Simulation summary

crystal  space group  method  remark  result  measured
Cu<sub>2</sub>F<sub>5</sub>  C2/c  HSE06  -  ion-clamped dielectric constant 6.06; refractive index 2.46; birefringence δ 1.624; reflectivity below the band gap 0.178; electronic polarizability 11.6 Å³ per formula unit  -
Ca<sub>4</sub>NiO<sub>6</sub>  R-3c  HSE06  -  ion-clamped dielectric constant 4.53; refractive index 2.13; birefringence δ 0.053; reflectivity below the band gap 0.130; electronic polarizability 17.1 Å³ per formula unit  -
InAsO<sub>4</sub>·H<sub>2</sub>O  P-1  r2SCAN  -  ion-clamped dielectric constant 3.12; ionic permittivity 4.78; refractive index 1.77; birefringence δ 0.033; reflectivity below the band gap 0.077; electronic polarizability 9.79 Å³ per formula unit  -
Pr<sub>5</sub>As<sub>2</sub>O<sub>10</sub>Cl  C2/m  HSE06  -  ion-clamped dielectric constant 3.89; refractive index 1.97; birefringence δ 0.085; reflectivity below the band gap 0.107; electronic polarizability 34.6 Å³ per formula unit  -
Gd(SO<sub>4</sub>)(OH)  P2<sub>1</sub>/c  r2SCAN and HSE06  -  ion-clamped dielectric constant 3.00; ionic permittivity 6.96; refractive index 1.73; birefringence δ 0.020; reflectivity below the band gap 0.072; electronic polarizability 8.37 Å³ per formula unit  -
Cs<sub>2</sub>HgO<sub>2</sub>  I4/mmm  r2SCAN and r2SCAN+rVV10  -  ion-clamped dielectric constant 3.18; ionic permittivity 4.14; refractive index 1.78; birefringence δ 0.231; reflectivity below the band gap 0.079; electronic polarizability 13.8 Å³ per formula unit  -
monoclinic Nb<sub>12</sub>WO<sub>33</sub>  -  r2SCAN  -  ion-clamped dielectric constant 5.08; ionic permittivity 38.3; refractive index 2.25; birefringence δ 0.031; reflectivity below the band gap 0.148; electronic polarizability 87.8 Å³ per formula unit  -
Zn2SnSiN4  I-4  HSE06  -  ion-clamped dielectric constant 5.29; refractive index 2.30; birefringence δ 0.011; reflectivity below the band gap 0.155; electronic polarizability 13.2 Å³ per formula unit  -
BiInTa<sub>2</sub>O<sub>8</sub>  P-1  HSE06  -  ion-clamped dielectric constant 4.90; refractive index 2.21; birefringence δ 0.078; reflectivity below the band gap 0.143; electronic polarizability 20.7 Å³ per formula unit  -
AgBiW2O8  I-4  r2SCAN  -  ion-clamped dielectric constant 5.01; ionic permittivity 34.2; refractive index 2.24; birefringence δ 0.077; reflectivity below the band gap 0.146; electronic polarizability 22.1 Å³ per formula unit  -
LiNbF<sub>6</sub>  R-3  r2SCAN  -  ion-clamped dielectric constant 2.20; ionic permittivity 4.29; refractive index 1.48; birefringence δ 0.002; reflectivity below the band gap 0.038; electronic polarizability 7.27 Å³ per formula unit  -
V<sub>3</sub>O<sub>3</sub>(PO<sub>4</sub>)  R3m  r2SCAN+U and HSE06  has imaginary modes  ion-clamped dielectric constant 3.97; refractive index 1.99; birefringence δ 0.058; reflectivity below the band gap 0.110; electronic polarizability 15.3 Å³ per formula unit; largest ω<sub>LO</sub> among the polar modes 1169 1/cm  -
Ba<sub>3</sub>Sr<sub>9</sub>Al<sub>4</sub>O<sub>16</sub>F<sub>4</sub>  P422  HSE06  -  ion-clamped dielectric constant 3.17; refractive index 1.78; birefringence δ 0.016; reflectivity below the band gap 0.079; electronic polarizability 52.9 Å³ per formula unit  -
In2TeSe  P-6m2  r2SCAN and r2SCAN+rVV10  -  ion-clamped dielectric constant 8.44; ionic permittivity 2.41; refractive index 2.90; birefringence δ 0.050; reflectivity below the band gap 0.238; electronic polarizability 22.1 Å³ per formula unit  -
K<sub>3</sub>(B<sub>12</sub>H<sub>12</sub>)I  R-3m  r2SCAN  has imaginary modes  ion-clamped dielectric constant 2.92; ionic permittivity 6.43; refractive index 1.71; birefringence δ 0.007; reflectivity below the band gap 0.069; electronic polarizability 31.3 Å³ per formula unit  -
Y<sub>4</sub>N<sub>2</sub>S<sub>3</sub>  C2/m  HSE06  -  ion-clamped dielectric constant 5.53; refractive index 2.35; birefringence δ 0.070; reflectivity below the band gap 0.163; electronic polarizability 27.5 Å³ per formula unit  -
LaBiO<sub>2</sub>S  P2<sub>1</sub>/m  HSE06  -  ion-clamped dielectric constant 5.61; refractive index 2.37; birefringence δ 0.115; reflectivity below the band gap 0.165; electronic polarizability 14.7 Å³ per formula unit  -
Sr<sub>2</sub>CdAs<sub>2</sub>  Cmc2<sub>1</sub>  r2SCAN and r2SCAN+rVV10  -  ion-clamped dielectric constant 8.82; ionic permittivity 6.59; refractive index 2.97; birefringence δ 0.044; reflectivity below the band gap 0.246; electronic polarizability 24.6 Å³ per formula unit  -
Sc<sub>2</sub>CF<sub>2</sub>  P-3m1  HSE06  -  ion-clamped dielectric constant 5.85; refractive index 2.42; birefringence δ 0.795; reflectivity below the band gap 0.172; electronic polarizability 8.96 Å³ per formula unit  -
Ag<sub>2</sub>FeF<sub>5</sub>  Immm  r2SCAN+U and HSE06  -  ion-clamped dielectric constant 2.82; ionic permittivity 5.58; refractive index 1.68; birefringence δ 0.026; reflectivity below the band gap 0.064; electronic polarizability 9.92 Å³ per formula unit  -
CuCoO<sub>3</sub>  R-3  r2SCAN+U and HSE06  -  ion-clamped dielectric constant 11.2; ionic permittivity 2.65; refractive index 3.35; birefringence δ 0.041; reflectivity below the band gap 0.292; electronic polarizability 8.28 Å³ per formula unit  -
SrSi2B2O8  Pnma  HSE06  -  ion-clamped dielectric constant 2.60; refractive index 1.61; birefringence δ 0.007; reflectivity below the band gap 0.055; electronic polarizability 12.0 Å³ per formula unit  refractive index = 1.632 (at 589 nm, greatest principal value)
BaBiSe<sub>2</sub>F  P4/nmm  HSE06  -  ion-clamped dielectric constant 12.4; refractive index 3.52; birefringence δ 1.648; reflectivity below the band gap 0.311; electronic polarizability 25.3 Å³ per formula unit  -
Ba2ZrTiN4  P4mm  HSE06  -  ion-clamped dielectric constant 6.47; refractive index 2.54; birefringence δ 0.059; reflectivity below the band gap 0.190; electronic polarizability 21.1 Å³ per formula unit  -
Sr<sub>2</sub>BiSbO<sub>6</sub>  C2/m  HSE06  -  ion-clamped dielectric constant 4.39; refractive index 2.10; birefringence δ 0.049; reflectivity below the band gap 0.125; electronic polarizability 18.7 Å³ per formula unit  -
Cs<sub>3</sub>Fe<sub>2</sub>F<sub>9</sub>  P6<sub>3</sub>/mmc  r2SCAN+U and HSE06  -  ion-clamped dielectric constant 2.28; ionic permittivity 4.51; refractive index 1.51; birefringence δ 0.010; reflectivity below the band gap 0.041; electronic polarizability 18.3 Å³ per formula unit  -
LuInO<sub>3</sub>  P6<sub>3</sub>cm  r2SCAN  -  ion-clamped dielectric constant 4.17; ionic permittivity 9.01; refractive index 2.04; birefringence δ 0.041; reflectivity below the band gap 0.117; electronic polarizability 8.30 Å³ per formula unit  -
Ag1 Au1 Ba1 F6  C2  r2SCAN  -  ion-clamped dielectric constant 4.11; ionic permittivity 5.06; refractive index 2.03; birefringence δ 0.791; reflectivity below the band gap 0.115; electronic polarizability 18.9 Å³ per formula unit  -
La2B8O15  P2/c  HSE06  -  ion-clamped dielectric constant 3.29; refractive index 1.81; birefringence δ 0.010; reflectivity below the band gap 0.084; electronic polarizability 22.5 Å³ per formula unit  -
half-Heusler ScPdSb  -  HSE06  -  ion-clamped dielectric constant 15.0; refractive index 3.88; birefringence δ 0.000; reflectivity below the band gap 0.348; electronic polarizability 12.5 Å³ per formula unit  -
Sr<sub>6</sub>BiFe(BO<sub>3</sub>)<sub>6</sub>  R-3  HSE06  -  ion-clamped dielectric constant 3.24; refractive index 1.80; birefringence δ 0.064; reflectivity below the band gap 0.081; electronic polarizability 40.9 Å³ per formula unit  -
Ta<sub>2</sub>O<sub>5</sub>  C2/m  r2SCAN  -  ion-clamped dielectric constant 4.70; ionic permittivity 32.6; refractive index 2.17; birefringence δ 0.278; reflectivity below the band gap 0.136; electronic polarizability 12.7 Å³ per formula unit  Ta2O5 (phase not stated): electronic permittivity = 4.84 (from refractive index squared), refractive index = 2.24 (single crystal, at 514.5 nm)